Computed values

[N12] Ga2PAs in Pmc21, neutral P vacancy (site 1 of 2), 32-atom cell (remark: doubtful): total magnetization of the cell = 0.151 μB, maximum local spin moment = 0.018 μB
[BEEF-vdW] scheelite-type MoSrO₄, Sc atom occupying a Mo lattice site (Sc_Mo), site fraction 1/4: total magnetization of the cell = 3 μB, maximum local spin moment = 0.553 μB
[r2SCAN] LN-type SnZnO₃, C atom occupying an O lattice site (C_O), site fraction 1/24: total magnetization of the cell = 2 μB, maximum local spin moment = 1.081 μB
[PBEsol] TiBaO₃ in C222₁, orthorhombic, Li atom occupying a Ti lattice site (Li_Ti) (site 1 of 2), site fraction 1/6: total magnetization of the cell = 3 μB, maximum local spin moment = 0.284 μB
[r2SCAN] sillimanite (Al₂SiO₅), Bi atom occupying a Si lattice site (Bi_Si), site fraction 1/4: total magnetization of the cell = 1 μB, maximum local spin moment = 0.373 μB
[PBEsol] Sc₂S₃, Bi atom occupying a S lattice site (Bi_S) (3-fold site) in a sheet, site fraction 1/21: total magnetization of the cell = 1 μB, maximum local spin moment = 0.322 μB
[r2SCAN] Pt₂CuCa₇O₁₂ in C2, monoclinic, H atom occupying an O lattice site (H_O) (site 3 of 6), site fraction 1/24: total magnetization of the cell = 1 μB, maximum local spin moment = 0.614 μB
[PBEsol] alpha-quartz SiO₂ in P3₁21, trigonal, neutral Cu interstitial (Cuᵢ), supercell of 27 atoms: total magnetization of the cell = 1 μB, maximum local spin moment = 0.238 μB
[PBEsol] PtS₂O₈ in C2/m, monoclinic, neutral Cu interstitial (Cuᵢ), supercell of 33 atoms: total magnetization of the cell = 1 μB, maximum local spin moment = 0.591 μB
[r2SCAN+rVV10] In5AlP2As4 in P3m1, neutral As vacancy (site 4 of 4), 48-atom cell (remark: doubtful: the moment doesn't fit the electron count, so bands are partly filled on this k-mesh): total magnetization of the cell = 0.556 μB, maximum local spin moment = 0.053 μB
[optB88-vdW] pyrite-type SnO₂, W atom occupying a Sn lattice site (W_Sn), site fraction 1/8 (remark: doubtful: the moment doesn't fit the electron count, so bands are partly filled on this k-mesh): total magnetization of the cell = 0.938 μB, maximum local spin moment = 0.562 μB
[r2SCAN] CuNi₂Ru in Cm, monoclinic, Pt atom occupying a Cu lattice site (Pt_Cu), site fraction 1/9 (remark: doubtful): total magnetization of the cell = 18.03 μB
[PBEsol+U] layered hexagonal MoMgN₂, Zn atom occupying a Mo lattice site (Zn_Mo), site fraction 1/8 (remark: doubtful: the moment doesn't fit the electron count, so bands are partly filled on this k-mesh): total magnetization of the cell = 0.716 μB, maximum local spin moment = 0.169 μB
[LDA+U] ordered inverse spinel TiZn₂O₄, P atom occupying a Zn lattice site (P_Zn) (4-fold site), site fraction 1/8: total magnetization of the cell = 1 μB, maximum local spin moment = 0.441 μB
[r2SCAN+rVV10] OsCl4 in Cmmm, Bi substituting for Os, 1 in 6: total magnetization of the cell = 3 μB, maximum local spin moment = 1.329 μB
[r2SCAN+rVV10] ScZnCrO4 in Imma, neutral Sc-on-Zn antisite, 28-atom cell (remark: doubtful): total magnetization of the cell = 0.003 μB, maximum local spin moment = 2.786 μB